unsupported (101) nanosheet comprising 6 cationic layers of t-HfO₂ (P42/nmc), indexed on a 3.6 × 3.6 × 5.2 Å cell, bare, doped with 2 N for O and 1 O vacancy per 45 Å² cell, dopants in the middle layers | r2SCAN+rVV10 (remark: not checked against measurements; the doped film is only metastable) | solution energy (taking up NH3 and giving off H2O): 2.997 eV per N | magnitude of the change on doping in the vacuum-level step: 0.34 eV
a free-standing (101) film of 6 cation layers cut from tetragonal (P42/nmc) Hf0.5Zr0.5O2, indexed on a 3.6 × 3.6 × 5.2 Å cell, Hf and Zr in alternate planes, bare, doped with 2 N for O and 1 O vacancy per 45 Å² cell, dopants in the outermost cation layer | one-shot HSE06 on r2SCAN+rVV10 orbitals and geometries (remark: not checked against measurements; the doped film is only metastable) | solution energy (taking up NH3 and giving off H2O): 2.350 eV per N